Simulation summary

At the rev-vdW-DF2 level, Lu substituting for Sn in L12 Pd3Sn (Pm-3m) (12.5% Lu) shows a calculated E_gap (HOMO-LUMO) of 0.000 eV. According to DFT-HSE06, Ta substituting for Fe in FeSi2 (P4/mmm) (1 in 8) has a ΔE_sub of 1.67 eV. At the SCAN+rVV10 level, Lu substituting for Sr in tetragonal SrHfO3 (I4/mcm) (1 in 6) (remark: doubtful: it includes the strain energy of another functional's geometry) shows a ΔE_sub of 2.69 eV. At the DFT-HSE06 level, Y2OsNiGe4 (Pm) (remark: doubtful: this method may have relaxed the cell to another structure than the given one) shows a N(E) within ~0.4 eV of EF of 0.366 states/eV per atom. At the v2-sregTM level, a v_Br[0] center in CsI2Br (Pnma) (periodic cell with 32 atoms) shows a net spin magnetisation per cell of 1.001 μ_B and a largest atomic spin magnetic moment of 0.343 μ_B. At the DFT (LDA) level, Na4NiPtSe4 (Cm) shows an E_form of -0.74 eV per atom. According to DFT-HSE06, a B_i[0] center in ScPtGa (P-6m2) (supercell size: 36 atoms, reference: pure elements) (remark: doubtful: it includes the strain energy of another functional's geometry) has a formation enthalpy of -0.29 eV. According to DFT-r2SCAN, CuAgIn2Te4 (Pm) has a N(E) within ~0.4 eV of EF of 0.077 states/eV per atom and a mixing enthalpy with respect to Pmn21 AgInTe2 and Pmn21 CuInTe2 of 2.160 meV per atom. According to DFT (LDA), a neutral Cr vacancy in Cr4GeSe8 (F-43m) (26-atom cell, from the pure elements) (remark: doubtful: it includes the strain energy of another functional's geometry) has a formation enthalpy of 1.94 eV. At the DFT-PBEsol level, a (11-20)-oriented PdPtGe surface (P3m1) (8.1-Å-thick slab) shows an E_vac − EF of 4.92 eV. At the RPA@r2SCAN level, AgPd5Cd2 (I4/mmm) shows an E_form of -0.29 eV per atom. At the MACE-MPA-0 (machine-learned potential) level, ZrTi3N2 (Amm2) shows a wavenumber of the lowest-lying optical phonon at the Brillouin zone centre (negative if imaginary) of 64.80 cm^-1. At the HISS level, a Ti_V center in Nb2VAu2 (I4/mmm) (1 out of 5) shows a N(E) within ~0.4 eV of EF of 0.509 states/eV per atom. According to SevenNet-l3i5 (machine-learned potential), Sr2SbAsO6 (C2/m) has an E_form of -1.97 eV per atom. At the DFT-PBEsol level, HfZrAg (I4mm) shows a N(E) within ~0.4 eV of EF of 0.616 states/eV per atom. At the DFT-PBEsol level, TmAu2 (I4/mmm) shows a N(E) within ~0.2 eV of EF of 3.084 states/eV per atom, an average vF of 0.862 10⁵ m/s, a degree of spin polarisation around EF of -87.44 % and a largest atomic spin magnetic moment of 1.435 μ_B. According to DFT-HSE06, Ti4RuNi3Si4 (Pm) has a N(E) within ~0.4 eV of EF of 0.454 states/eV per atom. At the DFT-r2SCAN level, a Si_Ge[0] center (next to 4 Si) in Sn3Ge2Si3 (P3m1) (supercell size: 32 atoms, reference: pure elements) shows a formation enthalpy of 0.09 eV. According to DFT-HSE06, a Fe_Al center (site 1 of 3) in In3Al3NP5 (P3m1) (1 out of 9) (remark: doubtful: it includes the strain energy of another functional's geometry) has a ΔE_sub of 1.87 eV. At the HSE06@PBE level, In2GaAlP4 (P3m1) shows a calculated largest gap near EF of 1.557 eV and a calculated E_gap (HOMO-LUMO) of 1.557 eV. When Al0.25Ga0.25In0.5P (alloy, F-43m) is measured, the band gap is 2.25 eV (disordered alloy, at direct-indirect crossover composition). At the SG4 level, Rb2NbCl4Br2 (I4/mmm) shows an E_form of -1.51 eV per atom. According to HISS+SOC, a sheet of PbAt2 (R-3m) (1 layer) has an ionisation energy of 5.89 eV. At the DFT-HSE06 level, a Nb_Ti[0] center in TiTaNb2N4 (P4mm) (periodic cell with 32 atoms) shows a N(E) within ~0.4 eV of EF of 0.351 states/eV per atom. According to PET-OMat-S (machine-learned potential), a (10-11)-oriented Ni2AuIn4 surface (R-3m) (7.2-Å-thick slab) has a surface formation energy of 0.65 J/m^2.